Simulation summary

an isolated slab with 5 metal-atom layers built from bulk ferroelectric Pca21 HfO2 in the (111) orientation (polar axis c, with 1 × (F⁻ added on the positive face and O replaced by F on the negative face) per 45 Å² cell) was studied in r2SCAN+rVV10 (remark: not checked against measurements), where its surface stress along the cell's 7.11 Å edge (positive if tensile) equals 4.21 N/m, its surface stress perpendicular to the cell's 7.11 Å edge (positive if tensile) equals 3.29 N/m and its magnitude of the shear surface stress along the cell's 7.11 Å edge equals 0.08 N/m.